Calculated properties

We ran PBEsol+D3 on RbLaSe2 (R-3m) and found that its CBM effective mass is 0.57 m_0.
We ran DFT (PBEsol) on Al7N2P2As3 (Cm) (remark: doubtful) and found that its CBM effective mass is 0.31 m_0.
When Cs2Rb2AgAuP2 (C2) is calculated with HSE06 hybrid DFT, the CBM effective mass is 0.46 m_0.
When W₂MoSe₆ (P-6m2) ((0001) in-plane biaxial strain of +1.5%, no out-of-plane cell relaxation) is calculated with r²SCAN+D3(BJ), the CBM effective mass is 0.70 m_0.
When CO₂-III (Cmce) (at 8 GPa) is calculated with DFT-LDA, the CBM effective mass is 1.04 m_0.
We ran SCAN on PbCd2SSe2 (Cm) (on the lattice of HgCd2SSe2) and found that its CBM effective mass is 0.54 m_0.
We ran rVV10 on C₂₆H₁₈Se₂ (P-1) (at 0.5 GPa) (remark: doubtful: the cell isn't fully relaxed) and found that its CBM effective mass is 7.14 m_0.
When Li₂Ba₂AsBi (P-6m2) is calculated with HSE06 hybrid DFT (remark: doubtful), the CBM effective mass is 0.19 m_0.
When CH₃Br (P2₁/c) (constrained to the CH₃Cl lattice) is calculated with HSEsol, the CBM effective mass is 2.35 m_0.
We ran HSE06 hybrid DFT on CsK₂InBr₄ (I4/mmm) (at 2 GPa) and found that its CBM effective mass is 0.44 m_0.
We ran r²SCAN+D3(BJ) on C6H18Cl4P2Si (P21/c) (at 2 GPa) (remark: doubtful) and found that its CBM effective mass is 2.48 m_0.
We ran DFT-LDA on MgCdZn2O4 (Cmmm) and found that its CBM effective mass is 0.18 m_0.